formula & symmetry & method & result \\
\hline
Rh$_5$Hf$_4$Ca & P4/mmm, No. 123 & r2SCAN & resistivity times mean free path along worst axis 18.5 ×10⁻¹⁶ Ω m² \\
In$_3$Ba & Cmcm, No. 63 & r2SCAN & resistivity times mean free path along worst axis 34.3 ×10⁻¹⁶ Ω m² \\
AuPtY$_2$ & P2$_1$/m, No. 11 & r2SCAN & resistivity times mean free path along worst axis 24.9 ×10⁻¹⁶ Ω m² \\
Y$_4$SnCBi & Cmcm, No. 63 & r2SCAN & resistivity times mean free path along worst axis 31.5 ×10⁻¹⁶ Ω m² \\
Al$_9$Ni$_3$Dy & R32, No. 155 & r2SCAN & resistivity times mean free path along worst axis 32.8 ×10⁻¹⁶ Ω m² \\
Cu$_3$Mg$_2$Y$_2$ & C2/m, No. 12 & r2SCAN & resistivity times mean free path along worst axis 30.7 ×10⁻¹⁶ Ω m² \\
Ga$_4$RhNi$_2$Y & R$\bar{3}$m, No. 166 & r2SCAN & resistivity times mean free path along worst axis 28.9 ×10⁻¹⁶ Ω m² \\
Pt7Cu4 & P1 & r2SCAN & resistivity times mean free path along worst axis 20.5 ×10⁻¹⁶ Ω m² \\
NiCuSr$_2$N$_2$ & Pmmm, No. 47 & r2SCAN & resistivity times mean free path along worst axis 264 ×10⁻¹⁶ Ω m² \\
hafnium monosulfide (HfS) & P6$_3$/mmc, No. 194 & r2SCAN & resistivity times mean free path along worst axis 23.0 ×10⁻¹⁶ Ω m² \\
Ba$_5$Si$_3$F & I4/mcm, No. 140 & r2SCAN & resistivity times mean free path along worst axis 122 ×10⁻¹⁶ Ω m² \\
PrRe2 & P63/mmc & r2SCAN & resistivity times mean free path along worst axis 18.6 ×10⁻¹⁶ Ω m² \\
TaO2 & Pbca & r2SCAN & resistivity times mean free path along worst axis 706 ×10⁻¹⁶ Ω m² \\
Sc$_3$NiI$_3$ & P2$_1$/m, No. 11 & r2SCAN+rVV10 & resistivity times mean free path along worst axis 395 ×10⁻¹⁶ Ω m² \\
AuCoTe$_4$ & C2/m, No. 12 & r2SCAN+rVV10 & resistivity times mean free path along worst axis 58.9 ×10⁻¹⁶ Ω m² \\
RhNiMgSc & P4mm, No. 99 & r2SCAN & resistivity times mean free path along worst axis 35.3 ×10⁻¹⁶ Ω m² \\
PtBi3Te & P21/m & r2SCAN+rVV10 & resistivity times mean free path along worst axis 65.7 ×10⁻¹⁶ Ω m² \\
AuZrHfC & R3m, No. 160 & r2SCAN & resistivity times mean free path along worst axis 36.1 ×10⁻¹⁶ Ω m²; spin polarisation of current -51 % \\
BaIrBi3 & Pmn21 & r2SCAN+rVV10 & resistivity times mean free path along worst axis 36.1 ×10⁻¹⁶ Ω m² \\
ZnAu$_2$La$_2$ & C2/m, No. 12 & r2SCAN & resistivity times mean free path along worst axis 23.3 ×10⁻¹⁶ Ω m² \\
Pt$_3$Pd$_4$P$_2$ & P$\bar{1}$, No. 2 & r2SCAN & resistivity times mean free path along worst axis 24.1 ×10⁻¹⁶ Ω m² \\
InAuZrMg & Pmmm, No. 47 & r2SCAN & resistivity times mean free path along worst axis 17.4 ×10⁻¹⁶ Ω m² \\
Ti4Rh5Zn & P4/mmm & r2SCAN & resistivity times mean free path along worst axis 73.0 ×10⁻¹⁶ Ω m² \\
GaRu$_2$Y$_6$ & Immm, No. 71 & r2SCAN & resistivity times mean free path along worst axis 40.3 ×10⁻¹⁶ Ω m² \\
Ca4CoSn8 & Pmm2 & r2SCAN & resistivity times mean free path along worst axis 62.7 ×10⁻¹⁶ Ω m² \\
SnPd$_8$Ge$_2$ & Immm, No. 71 & r2SCAN & resistivity times mean free path along worst axis 21.8 ×10⁻¹⁶ Ω m² \\
Ag$_2$La$_4$N & C2/m, No. 12 & r2SCAN & resistivity times mean free path along worst axis 29.8 ×10⁻¹⁶ Ω m²; spin polarisation of current 0.0 % \\
Na2MnScS4 & P2/m & r2SCAN & resistivity times mean free path along worst axis 193 ×10⁻¹⁶ Ω m²; spin polarisation of current 100 % \\
Al$_3$Ru$_4$Zr & P4/mmm, No. 123 & r2SCAN & resistivity times mean free path along worst axis 9.79 ×10⁻¹⁶ Ω m² \\
Mo2Pd5Pt5 & C2/m & r2SCAN & resistivity times mean free path along worst axis 19.4 ×10⁻¹⁶ Ω m² \\
Al$_5$W & P6$_3$22, No. 182 & r2SCAN & resistivity times mean free path along worst axis 28.2 ×10⁻¹⁶ Ω m² \\
Ag$_8$Pd$_3$ & C2/m, No. 12 & r2SCAN & resistivity times mean free path along worst axis 15.4 ×10⁻¹⁶ Ω m² \\